Compound; Space group; Method; Remark; Formation enthalpy [eV atom⁻¹]
Au2GaSnSr; #44; LDA; doubtful: it includes the strain energy of another functional's geometry; -0.57
WSCl4; P-1; rVV10; -; -1.02
MoNi2Ru; #139; LAK; -; 0.10
CdSe2Te2Zn3; #6; SOGGA; -; -0.45
Ag2Cu3Zn; #123; HSE06; -; 0.02
Ge3S2Se2Sn3Te2; #8; r2SCAN; -; -0.23
S2Ta3; #139; BEEF-vdW; -; -0.63
CaAgMgSi2; I-4m2; rev-vdW-DF2; -; -0.36